Simulation summary

Within transition-state theory on rev-vdW-DF2//r2SCAN+rVV10, the reaction Mo(C6H6)2 → Mo(C6H6)* + C6H6 at a full inhibitor layer of aniline (bound by aniline + OH* → C6H6N* + H2O; 4.5 per nm²) on a-Al2O3 with an OH site density of 7.2 sites/nm² (1.11 nm² supercell, gas pressure 10 Pa) (remark: not checked against measurements; a structure isn't fully relaxed; a surface atom is drawn up, over an unknown barrier; from a constrained structure, not a true saddle; one patch of a glass that a learned potential made; the slab has a lower form; with estimated vibrations) is found to have a lg(k/s⁻¹) for the reaction starting from the adsorbed state, 250 °C of -77.8.

Within a collision-limit estimate on r2SCAN-D4//PBE0-D3(BJ), the gas-phase reaction Hf(OMe)4(OMe2) → Hf(OMe)4 + Me2O (remark: not checked against measurements; at the collision or kT/h limit) is found to have a maximum possible log10 k∞ at 300 °C, k∞ in s⁻¹ of 13.1.

Within r2SCAN on r2SCAN+rVV10 geometries, an F atom (bonded to Si of the surface) of reacted PF5 (split into F4HOP (with OH from the slab, with no bond to the surface) and F (on Si)) on (101) surface of α-cristobalite SiO2 with a single-silanol density of 4.9 nm⁻² (adsorbed at an areal density of 0.61/nm²) (remark: other products may be lower) is found to have a ground-state Bader charge of F of -0.84 e, a Bader charge on core-ionised F, counting the hole's positive charge of -0.01 e and an increase in the adsorbate's Bader electron population with the core hole (an overestimate of the charge transfer) of 0.14.

Within rev-vdW-DF2//r2SCAN+rVV10, the reaction PH3(g) → PH2* + H* (dissociative adsorption; PH2 goes to the Al atom and H to the As atom) at two bonded surface atoms (bare Al and bare As) on clean AlAs(110) surface (cell cross-section 1.36 nm² parallel to the surface) (remark: r2SCAN+rVV10 missed its lab check on barriers) is found to have a barrier height referenced to the adsorbed state of 1.33 eV, an ETS relative to separated reactants of 0.45 eV and a reverse activation energy of 1.00 eV.

the reactant complex of the gas-phase abstraction Pt(MeCp)(CH3)3 + CH3 → Pt(cyclo[C(CH2)CHCHCHCH])(CH3)3 + CH4 (multiplicity: doublet) was studied in PW6B95-D3(BJ)//ωB97X-D3(BJ) (remark: not checked against measurements), where its relative enthalpy at 298 K (vs. separated reactants) equals -4.7 kJ mol⁻¹.

Within rev-vdW-DF2, F adsorbed on free-standing monolayer 1T-PtS2 (remark: such values missed their lab check) is found to have an E(+/0) - E_VBM of 0.72 eV, an E_CBM - E(+/0) of 1.04 eV, an ε(+1/0) vs. vacuum of -5.84 eV, an E(0/−) - E_VBM of 1.26 eV, an E_CBM - E(0/−) of 0.50 eV and an ε(0/-1) vs. vacuum of -5.31 eV.

Within LAK on r2SCAN geometries, heavily selenium-doped InAs (F-43m, 1.1×10²¹ dopant atoms/cm³ on 6.25% of the arsenic sites) (non-SOC calculation, ordered array of charge-neutral dopants, undoped r2SCAN+rVV10 cell parameters) (remark: the same calculation in HSE06 missed its lab check) is found to have an increase in the optical gap ΔEg,opt (undoped host, rigid bands, equal electron density) of 1.425 eV, an optical effective mass for the same electron doping modeled by a rigid Fermi-level shift in the undoped host of 0.270 mₑ and a bare plasma energy for the same number of electrons in the rigid bands of the undoped host of 2.38 eV.

Au hopping between interstitial positions in C1 Ta1 (space group Fm-3m) was studied in PBEsol on r2SCAN geometries (remark: not checked against measurements), where its migration energy for three-dimensional diffusion equals 3.63 eV, its highest saddle-point energy along the Au diffusion path relative to bulk Au equals 13.77 eV, its relative energy of the true interstitial configuration, referenced to the most stable configuration with the atom on a host site equals 1.73 eV and its interstitial migration energy Em along a path that never takes a substitutional site equals 1.89 eV.